Simulation summary

[DFT (r2SCAN)] Sr2Mg12Pt7 [P-6]: shortest Mg–Pt distance = 2.59 Å, shortest Sr–Pt distance = 3.31 Å
[r2SCAN+rVV10] C24H32N8O6S2 [P-1]: ⟨q_Bader⟩(C) = 0.19 e, ⟨q_Bader⟩(H) = 0.18 e, ⟨q_Bader⟩(O) = -1.21 e, ⟨q_Bader⟩(N) = -1.16 e, ⟨q_Bader⟩(S) = 3.17 e
[DFT (r2SCAN)] tetragonal Ga₆HfZr [P4/mmm, no. 123]: ⟨q_Bader⟩(Hf) = 1.32 e, ⟨q_Bader⟩(Zr) = 1.31 e, ⟨q_Bader⟩(Ga) = -0.44 e
[r2SCAN+rVV10] monoclinic Co₂SSe [P2, no. 3]: Co 3d partial density of states at the Fermi level per eV per Co atom = 0.63, Se 4p partial density of states at the Fermi level per eV per Se atom = 0.30, S 3p partial density of states at the Fermi level per eV per S atom = 0.27
[hybrid DFT (HSE06)] orthorhombic F₄KLa [Pnma, no. 62]: theoretical bandgap = 9.36 eV
[DFT (r2SCAN)] tetragonal CCrInSc₂ [P4/mmm, no. 123]: principal EFG component Vzz at the C site = -0.27 ×10²¹ V/m², EFG asymmetry parameter η at the C site = 0.00
[r2SCAN+U+rVV10 shifted to the HSE06 gap] monoclinic Cl₈Mn₂SbTl [C2/m, no. 12]: refractive index nb at 589 nm = 2.04, refractive index at 589 nm nearly parallel to a* = 2.06, refractive index at 589 nm at 5° to the c axis = 2.09
[r2SCAN+rVV10] monoclinic C₁₆H₁₄BN₆Tl [P2₁, no. 4]: C11 = 16.8 GPa, C12 = 11.5 GPa, C13 = 13.4 GPa, C22 = 14.4 GPa, C23 = 11.3 GPa, C33 = 15.6 GPa
[hybrid DFT (HSE06)] rhombohedral Au₃CsP₂Rb₂ [R3̄m, no. 166]: theoretical smallest direct gap = 1.82 eV, theoretical band-gap energy (incl. SOC) = 1.70 eV, theoretical minimum direct band gap with spin-orbit coupling = 1.80 eV
[r2SCAN+rVV10] Cs2Gd2Bi2S [I4/mmm]: principal EFG component Vzz at the Cs site = -3.76 ×10²¹ V/m², EFG asymmetry parameter η at the Cs site = 0.00, magnitude of e²qQ/h at the Cs site = 0.312 MHz, highest NQR transition frequency for Cs = 0.067 MHz, principal EFG component Vzz at the Gd site = -16.2 ×10²¹ V/m², EFG asymmetry parameter η at the Gd site = 0.99
[DFT (r2SCAN)] tetragonal SbSi₂Zr₅ [I4/mcm, no. 140]: ΔHf = -0.90 eV per atom
[DFT (r2SCAN)] triclinic C₂Ca₂I [P1̄, no. 2]: smallest carbon–carbon separation d_min = 1.28 Å, shortest Ca–C distance = 2.42 Å, shortest Ca–I distance = 3.24 Å